At the LAK on r²SCAN geometries level, an O atom (bonded to 3 Ga; 2.52 Å from the defect) at interstitial H (charge -1; as H on metal; nearest metals Ga at 1.6 Å, Ga at 2.3 Å, Ga at 3.0 Å, Ga at 3.1 Å and Ga at 3.2 Å) in Ga₂O₃ in the amorphous phase (remark: such values missed their lab check; a learned potential made the glass; usually not the lowest form at this charge) shows a NQCC C_Q for ¹⁷O of 5.87 MHz.
At the r²SCAN on r²SCAN+rVV10 geometries level, the adsorbed product of the step O-H* + AlMe2Cl → O-AlMeCl* + CH4 on monoclinic ZrO₂(-111) hydroxylated to 4.5 bridged OH groups/nm² (coverage 0.75 per nm²) (remark: the product may have lower forms) shows a vacuum-level shift upon adsorption (vs. the adsorbate-free surface) of 0.40 eV.
According to DD-RSH-CAM, a C_{Zn} center in MgSe₄Zn₃ in P-43m (an ordered alloy) has a r_min(C–Se), charge state q = +2 of 2.01 Å, a C off-site displacement, q = +2 of 0.04 Å, a r_min(C–Se), charge state q = +1 of 1.94 Å, a C off-site displacement, q = +1 of 0.50 Å, a r_min(C–Se), charge state q = 0 of 2.28 Å and a C off-site displacement, q = 0 of 0.01 Å.
According to LC-ωPBE-D3(BJ)/SMD//B3LYP-D4, Mo-O bond breaking by Cl⁻(aq) in MoO₃ modeled as a MoO₂(OH)-OMoO₂OH cluster (3 further explicit waters, etchant at 1 mol/L, a path on which the metal first binds the new group) (remark: this method missed its lab check; the vibrations don't confirm a saddle; the metal has fewer neighbors than in many solids, so may react far more easily than its film; the metal may hold too few waters; ωB97M-V's barriers on metals are below measured ones; forms with a further bridge, which can be much lower, were left out) has a Gibbs free energy of activation ΔG‡ at 25 °C for the greatest climb from the reactants or any previously reached minimum of 40.1 kJ/mol and a log10 of the Eyring rate constant per bond (s⁻¹) at 25 °C and 1 M etchant of 5.8.
According to optB88-vdW//rev-vdW-DF2, the CH₂OH adsorbate on the Ir(211) slab with a pre-existing adlayer of 1.6 Cp rings/nm² (1.82 nm² cell) (remark: the same calculation in rev-vdW-DF2 missed its lab check on clean surfaces; an adsorbed state may be short-lived; the clean surface's cell may differ in width) has a change in adsorption energy relative to the clean surface (positive = weaker binding) of 0.15 eV.
According to HSE06 at r²SCAN's lattice, the N_{Se}-V_{Se} associate in sphalerite zinc selenide (charge -1, Cs symmetry) (remark: the structure may be metastable in r2SCAN) has an average N–Zn bond length (4 bonds of the defect N, 64-site supercell, single k-point) of 1.965 Å.
At the r²SCAN+rVV10 level, the reaction Al(CH3)2* + H* → AlCH3* + CH4(g) (elimination from an adsorbed fragment; the group's CH3 leaves with the other site's H) at two bonded surface atoms (Al-H and N-Al(CH3)2) on otherwise uncovered AlN(10-10) (1.23 nm² cell) (remark: its k-points omit Γ, so the gap may be too wide; the surface rearranged as it relaxed) shows a theoretical thin-slab Eg including surface states prior to reaction of 3.42 eV and a theoretical thin-slab Eg including surface states after reaction and desorption of any gaseous byproduct of 1.95 eV.
According to B3LYP-D4/C-PCM, the aqueous-phase hydrolysis of the Si-N linkage by water in the SiF₃-N(CH₃)₂ cluster representing SiCN (3 further explicit waters, in pure water, associative path) (remark: this method missed its lab check; ωB97M-V's Si-N barriers are far below those from measured etch rates) has a Gibbs free energy increase at 25 °C between the two points that define the ωB97M-V barrier of 45.7 kJ/mol.
At the r2SCAN level, an O atom (bonded to 4 In; 2.96 Å from the defect) at interstitial H (charge +1; as a hydroxyl; nearest metals In at 2.6 Å, In at 2.6 Å, In at 2.6 Å, In at 2.7 Å and In at 2.8 Å) in In₂O₃ in the amorphous phase (remark: not checked against measurements; a learned potential made the glass; without the cell's charged background, about 0.2 eV higher per unit of positive charge; with the core hole its sign may differ) shows an initial-state chemical shift of the O 1s binding energy from its mean in the defect-free film of 0.05 eV and an initial-state contribution to the O 1s binding energy shift, referenced to the same atom with no defect present of -0.02 eV.
At the r²SCAN+rVV10 level, a free-standing brookite TiO₂(010) slab with 6 cation layers (indexed on a 9.2 × 5.4 × 5.1 Å cell, with 2 H2O taken up on each face per 47 Å² cell) (remark: not checked against measurements; sensitive to the arrangement of H; the k-mesh can miss a band edge) shows a χ (bulk CBM, two-surface average) of 4.39 eV.
At the r2SCAN level, an O atom (bonded to 1 In and 2 Ga; 3.22 Å from the defect) at interstitial H (charge -1; as H on metal; nearest metals Ga at 1.7 Å, Ga at 1.8 Å, Ga at 2.6 Å, Zn at 2.7 Å and In at 3.1 Å) in amorphous In-Ga-Zn oxide (In:Ga:Zn = 1:4:1) (remark: not checked against measurements; a learned potential made the glass; usually not the lowest form at this charge; without the cell's charged background, about 0.2 eV higher per unit of positive charge; with the core hole its sign may differ) shows an initial-state chemical shift of the O 1s binding energy from its mean in the defect-free film of -0.02 eV and an initial-state contribution to the O 1s binding energy shift, referenced to the same atom with no defect present of 0.01 eV.
At the PBEsol on HSE06 geometries level, the Ga_{Si}-Te_{Si} associate in diamond cubic silicon in Fd-3m (charge 0, spin 1/2, about C3v symmetry, nucleus: Si with 4 Si at 2.35 to 2.36 Å, 5.77 Å from the atom with the most spin, mean of 3 alike) (remark: the cell is far too small for this state; sensitive to the k-mesh) shows an atomic spin population (Voronoi partitioning) of 0.004 electrons.
At the r²SCAN on HSE06 geometries level, Sn on Ga's site next to a vacancy of Ga in wurtzite GaN in P63mc (charge +1, spin 3/2, about Cs symmetry, nucleus: Ga with 4 N at 1.93 to 1.94 Å, 1.94 Å from the atom with the most spin, mean of 2 alike) (remark: the ground state is unsure; the isotropic part lacks core polarization; in a test radical the isotropic part was over 25% off the all-electron value) shows an isotropic hf interaction constant a of ⁶⁹Ga of -35.0 MHz and a b(⁶⁹Ga) (axial hf term, A∥ = a + 2b) of 1.20 MHz.
At the r²SCAN+rVV10 level, the etch step *Sn + *OH + HCl(g) + H2O(g) → *Sn-Cl + H2O(g) + H2O(g) (HCl turning OH into H2O, with H2O as the proton's relay) on hydroxylated rutile SnO2(110), with 4.7 terminal OH and 4.7 bridging OH per nm² (1.29 nm² cell) (remark: not checked against measurements; a barrierless path may exist; sensitive to the slab's thickness) shows a TS energy relative to isolated reactants of -0.55 eV, a reverse barrier from the adsorbed products of 0.89 eV and an effective barrier (largest energy rise from an earlier to a later state along the pathway, including desorption) of 1.07 eV.
At the PBEsol on HSE06 geometries level, an Ag_{Hf} center in HZO in Pc (polar orthorhombic phase, Hf and Zr in alternate (001) planes, charge 0, spin 1/2, about C1 symmetry, nucleus: O with 2 Zr at 2.09 to 2.10 Å, 1 O at 2.20 Å, 1 Ag at 2.53 Å and 1 Hf at 2.69 Å, with the most spin) shows an isotropic part of the ¹⁷O hyperfine tensor of -23.6 MHz, an electron–nuclear dipolar coupling constant T for ¹⁷O (A∥ = A_iso + 2T) of -72.4 MHz, a ¹⁷O NQCC of -7.59 MHz and an atomic spin population (Voronoi partitioning) of 0.459 electrons.
At the rev-vdW-DF2 level, Al(CH₃O)(CH₃)₂/D0_23-ZrAl₃(110) (Al-terminated) (remark: some starts fell apart, so it may be short-lived) shows a shortest adsorbate-surface Al-Al bond length of 2.67 Å, a nearest surface Zr distance from adsorbate Al of 2.97 Å, a nearest surface Al distance from adsorbate C of 2.16 Å, a nearest surface Al distance from adsorbate O of 1.87 Å, a maximum Al-C bond length within the adsorbate of 2.29 Å and a r(Al–O) within the adsorbate of 1.87 Å.